DFT results

compound	case	method	remark	result
Gd-doped wurtzite Al0.83Sc0.17N with Gd on 16.7% of cation sites	relaxed lattice parameters and positions (zero stress), one Al32Sc8Gd8N48 SQS, no configurational averaging	LDA	-	static permittivity perpendicular to c (at fixed strain) 10.64; static permittivity along c (at fixed strain) 13.60
isolated neutral Hg–Bi diatomic system	head-on approach along the lowest potential curve found, at the stated c.m. energy	scalar-relativistic LDA	not checked against measurements	distance of closest approach (at 300 eV) 1.077 Å; distance of closest approach (at 1000 eV) 0.817 Å; distance of closest approach (at 3000 eV) 0.610 Å
gas-phase H-atom attack on Ni(dmap)2 that leaves Ni(CH3N(CH3)CH2C(CH3)O)(dmap) and releases H2	dmap: 1-dimethylamino-2-propoxide	transition-state theory with Eckart tunneling on PW6B95-D3(BJ)//ωB97X-D3(BJ)	not checked against measurements	log10 of the rate constant in cm³ molecule⁻¹ s⁻¹ (100 °C, high-pressure limit) -9.9; log10 of the rate constant in cm³ molecule⁻¹ s⁻¹ (200 °C, high-pressure limit) -9.9; log10 of the rate constant in cm³ molecule⁻¹ s⁻¹ (300 °C, high-pressure limit) -9.9; log10 of the rate constant in cm³ molecule⁻¹ s⁻¹ (400 °C, high-pressure limit) -9.9
cleavage of chain-like *C6 into *CCCCC and *C on the Al-terminated (110) facet of Al3Ta	chain-C6: a chain of bare carbon atoms	harmonic transition-state theory on optB88-vdW//rev-vdW-DF2	the same calculation in rev-vdW-DF2 missed its lab check on barriers	log10 of the forward rate constant in s⁻¹ (200 °C) -0.6; log10 of the forward rate constant in s⁻¹ (300 °C) 1.6; log10 of the forward rate constant in s⁻¹ (400 °C) 3.2; log10 of the backward rate constant in s⁻¹ (300 °C, per site at unit coverages) 8.1
inward diffusion of O at the Ru/Si-terminated CsCl-type RuSi(110) surface	the most weakly bound atom of an adsorbed layer of 5.5 O atoms/nm² (4 per cell), with the others left on the surface, from its most stable site on the surface to that 2.15 to 4.3 Å deep	rev-vdW-DF2	not checked against measurements; the layer reconstructs the surface, and other reconstructions may be lower	overall barrier (without zero-point energy) 3.69 eV; zero-point correction to the barrier -0.02 eV; rate prefactor (300 °C) 6.4e+12 s⁻¹
gaseous Ge(O)H⁻	anion of: hydridooxogermanium	ωB97M-V//ωB97X-D3(BJ)	-	ground-state spin multiplicity 1
Si vacancy with added 2 H near the interface of HfO2/SiO2 on Si0.75Ge0.25(001) strained to Si	d = 3.1 Å into Si0.75Ge0.25, measured from interface 1 (SiO2 on the upper (001) face of Si0.75Ge0.25)	HSE06	one site in one model	net spin moment (charge state -2) 0.00 μB
Al/Ta co-substituted anatase TiO2 with 4 Al and 4 Ta on the Ti sublattice per 8 f.u.	most stable ordering identified (P2/c), optimized at zero stress	HSE06 on r2SCAN+rVV10 geometries	not checked against measurements	calculated band gap 5.57 eV
dissociation of SiI3N(C(CH3)(NCH(CH3)2))(CH(CH3)2)* into SiI2N(C(CH3)(NCH(CH3)2))(CH(CH3)2)* and I* on the Si-terminated CoSi2(111) surface	-	harmonic transition-state theory on r2SCAN+rVV10//rev-vdW-DF2	the same calculation in rev-vdW-DF2 missed its lab check on barriers; a lower, chelated state may have been missed	log10 of the forward rate constant in s⁻¹ (200 °C) 9.9; log10 of the forward rate constant in s⁻¹ (300 °C) 10.5; log10 of the forward rate constant in s⁻¹ (400 °C) 10.9
atomic N adlayer on Si-terminated C54-TiSi2(111)	slab cell with a surface area of 1.36 nm²	rev-vdW-DF2	the surface itself rearranges; lies above a mixture of thinner and denser layers in rev-vdW-DF2	work function (6.6 per nm²) 4.61 eV; mean Bader charge per adsorbate (6.6 per nm²) -2.02 e; work function (8.8 per nm²) 4.68 eV; mean Bader charge per adsorbate (8.8 per nm²) -2.05 e; work function (13.2 per nm²) 4.78 eV; mean Bader charge per adsorbate (13.2 per nm²) -2.04 e
B-doped wurtzite AlN with B on 4.17% of cation sites	cell relaxed to zero stress, single Al46B2N48 SQS, lowest-energy polarization inversion path found with no imposed uniformity, 48 f.u.	HSE06 on r2SCAN+rVV10 geometries	not checked against measurements	switching barrier 84.0 meV per formula unit
zinc blende GaN with Gd on 4.17% of the cation sites	stress-free, one quasi-random Ga46Gd2N48 cell	r2SCAN+rVV10	not checked against measurements	lattice constant a 4.523 Å
gas-phase reaction cyclo[C(CH3)CH2CH2CHCHCH] → cyclo[C(CH3)CH2CHCHCHCH] + H	-	ωB97M-V//PBE0-D3(BJ)	-	reaction enthalpy at 298 K 311.6 kJ/mol
Si(110)-H surface with 4.8 nm⁻² of additional adsorbed H on top of one H per top Si atom	1.25 nm² slab cell	r2SCAN+rVV10	a rebuilt layer, which a real surface needn't reach; from a provisional projection	mean ICOHP of the intact back bonds to Si before the modification (surface Si bonded to 1 H of the added atoms) -5.54 eV; mean ICOHP of the intact back bonds to Si after the modification (surface Si bonded to 1 H of the added atoms) -5.58 eV
amorphous In-Ga-Zn oxide (In:Ga:Zn = 5:1:3)	O atom (neighbours Ga at 1.83 Å (which has 4 O), In at 2.03 Å (5 O), In at 2.15 Å (6 O)), defect-free, quenched sample 3	r2SCAN	not checked against measurements; a learned potential made the glass	initial-state O 1s binding-energy shift (relative to its element's mean in the defect-free film) -0.36 eV
α-cristobalite SiO2(101) with 4.9 single silanols per nm²	reaction O-SiH2I* + H2O + H2O → O-SiH2(OH)* + HI + H2O (co-reactant's ligand exchange; following O-H* + SiH2I2 → O-SiH2I* + HI; the grafted Si is bonded to one O of the surface), 1.63 nm² cell	RPBE//r2SCAN+rVV10	r2SCAN+rVV10 missed its lab check on barriers; a higher saddle may lie on the way	activation barrier (from an intermediate) 0.17 eV; transition-state energy (relative to the separated reactants) 0.24 eV; reverse barrier (from an intermediate) 0.63 eV; overall barrier (largest rise from any state to a later one, desorption included) 0.90 eV